Simulation summary

Formula  Symmetry  System  Method  Remark  Isotropic ²⁹Si hyperfine coupling a [MHz]  Axial ²⁹Si hyperfine coupling b (A∥ = a + 2b) [MHz]
diamond cubic Si  Fd-3m  interstitial Au, charge 0, spin 1/2, about Td symmetry, nucleus: Si with 4 Si at 2.35 to 2.44 Å and 1 Au at 2.77 Å, 2.77 Å from the atom with the most spin, mean of 6 alike  HSE  this charge is never the stable one; probably depends on the cell's size; the isotropic part lacks core polarization  -22.7  0.17